Formula, System, Functional, Distance between the boron solute and its closest gold neighbor [Å], Atoms-in-molecules (AIM) charge of the B solute atom [e], Atomic volume of the B solute (Voronoi) [Å^3]
B at the fcc Au Σ5 (210)[001] symmetric tilt GB, "most stable site, solute coverage of 1 atom per 0.76 nm²", DFT (r2SCAN), 2.18, 0.42, 11.4